| Formula | Symmetry | Theory | Result |
|---|---|---|---|
| AsNaNb2O8 | No. 14 | r²SCAN shifted to the HSE06 gap | refractive index at 589 nm (at 6° from c) 1.99; refractive index at 589 nm (along b) 2.05; refractive index at 589 nm (nearly perpendicular to the bc plane) 2.06 |
| Ba3NaO6Ta | No. 167 | DFT (r2SCAN) | electron mass (in the ab plane) 1.5 m_e; electron mass (along c) 0.60 m_e |
| Ti3GaAl2 | Cmmm | DFT (r2SCAN) | electrons per atom (filled shells, Ti 3d) 3.0; band centre from the Fermi level (filled shells, Ti 3d) -1.40 eV; electrons per atom (filled shells, Ga 4s) 1.1; band centre from the Fermi level (filled shells, Ga 4s) -6.92 eV; electrons per atom (filled shells, Ga 4p) 2.5; band centre from the Fermi level (filled shells, Ga 4p) -3.11 eV |
| C3Ca3Se | No. 65 | DFT (r2SCAN) | theoretical least direct gap 0.69 eV |